When TiSi2 (Cmcm) is calculated with r²SCAN + defect scattering theory (remark: not checked against measurements), the ρ_0 per at.% excess Ti (dilute limit, Si vacancy, Wyckoff position 4c, nearest neighbour Si at 2.38 Å) is 125 uOhm cm and the ρ_0 per at.% excess Si (dilute limit, Ti vacancies) is 128 uOhm cm.